First-principles data

r2SCAN+rVV10 run on H-covered 4H-SiC(0001̄) with bilayer steps, apart from the reacting sites, reaction SiCl3CH3(g) → SiCl2CH3* + Cl* (dissociative adsorption; SiCl2CH3 goes to the C atom and Cl to the Si atom) at an atom of a step's edge and the lower terrace's nearest (bare Si and bare C), A = 2.62 nm² per surface cell finished: Si-C distance at the transition state (a bond that the reaction forms) = 3.46 Å, Cl-Si distance at the transition state (a bond that the reaction forms) = 2.32 Å, Si-Cl distance at the transition state (a bond that the reaction breaks) = 2.21 Å, lower bound on the transition state's imaginary frequency = 110 cm-1
r2SCAN+rVV10 run on Si(111) whose top-layer Si atoms each carry one H, etch step (*Si)3SiH + CF2(g) → (*Si)2SiH-CF2-*Si (CF2 inserting into the Si-Si back bond), surface area of 1.15 nm² per cell finished: Si-C distance at the transition state (a bond that the reaction forms, shorter of two) = 1.89 Å, Si-C distance at the transition state (a bond that the reaction forms, longer of two) = 2.37 Å, Si-Si distance at the transition state (a bond that the reaction breaks) = 2.62 Å, lower bound on the transition state's imaginary frequency = 202 cm-1